First-principles data

* WSnS3Te (Imm2): PET-OMAD-S (machine-learned potential) (remark: without LO-TO splitting) top optical phonon 387 cm⁻¹
* RbBaHgBi (F-43m): MACE-MPA-0+D3(BJ) (machine-learned potential) (remark: without LO-TO splitting) top optical phonon 97 cm⁻¹
* ZrWGe (Pnma): SevenNet-0 (machine-learned potential) (remark: doubtful: it relaxed to a cell whose proportions differ from the given one's by over 8%; without LO-TO splitting) top optical phonon 246 cm⁻¹
* La3PdGe3 (Imm2): PET-OMat-S (machine-learned potential) (remark: without LO-TO splitting) top optical phonon 219 cm⁻¹
* IrCo5 (Cm): SevenNet-0 (machine-learned potential) (remark: without LO-TO splitting) top optical phonon 266 cm⁻¹
* ZrTa5Mo6 (Immm): EAM (force field) (remark: without LO-TO splitting) top optical phonon 236 cm⁻¹
* MoPt2Ag (P4/mmm): EAM (force field) (remark: without LO-TO splitting) top optical phonon 197 cm⁻¹
* ZrCrGe (P-62m): DFT-PBEsol (remark: without LO-TO splitting) top optical phonon 303 cm⁻¹
* W2Pt4Ni3 (C2/m): DFT-PBEsol (remark: without LO-TO splitting) top optical phonon 236 cm⁻¹
* ordered W0.75Mo0.25N (Pmn21): PET-OMat-S (machine-learned potential) (remark: without LO-TO splitting) top optical phonon 583 cm⁻¹
* CaCuAs (I41md): DFT-PBEsol (remark: without LO-TO splitting) top optical phonon 248 cm⁻¹
* Hg3S2Se (P3m1): DFT-PBEsol (remark: without LO-TO splitting) top optical phonon 271 cm⁻¹
* Ca3Ag3As2Sb (P-62m): PET-OMat-S (machine-learned potential) (remark: without LO-TO splitting) top optical phonon 218 cm⁻¹
* RbK2NbO4 (I-42m): DFT-PBEsol (remark: without LO-TO splitting) top optical phonon 800 cm⁻¹
* CdZn4Se4Te (R3m): DFT-PBEsol (remark: without LO-TO splitting) top optical phonon 229 cm⁻¹
* SrMgPdSi2 (I-4m2): SevenNet-0 (machine-learned potential) (remark: without LO-TO splitting) top optical phonon 339 cm⁻¹